Calculated properties

Ni<sub>2</sub>SeO in P4/mmm, at 5 gigapascals
functional: WC
density of states within about 0.2 eV of the Fermi level: 0.860 states/eV per atom
mean Fermi velocity: 4.587 10⁵ m/s
spin polarisation near the Fermi level: -5.23 %
largest spin moment on one atom: 0.405 μB

PdNi<sub>3</sub> in Fm-3m, at 12 gigapascals
functional: SCAN
density of states within about 0.2 eV of the Fermi level: 0.908 states/eV per atom
mean Fermi velocity: 3.942 10⁵ m/s
spin polarisation near the Fermi level: -66.36 %
largest spin moment on one atom: 0.747 μB